Compound, Space group, Case, Method, "Electron conductivity effective mass m*_c (n = 10²⁰ cm⁻³, T = 900 K) [m_e]", n-type Fermi surface complexity factor N_v*K* at 10²⁰ cm⁻³ and 900 K, Best-axis power factor S²σ at optimal electron doping at 900 K for a relaxation time of 10 fs [μW/(cm K²)], p-type conductivity mass at 900 K and a doping level of 10²⁰ cm⁻³ [m_e], Complexity factor N_v*K* at a hole doping level of 10²⁰ cm⁻³ and T = 900 K, "(S²σ)_max for hole doping along the highest-PF axis (CRTA, τ = 10 fs, T = 900 K) [μW/(cm K²)]"
zinc-blende ZnS, F-43m, "temperature: 900, doping: 20", r2SCAN, 0.27, 0.7, 8.7, 0.83, 4.5, 86.9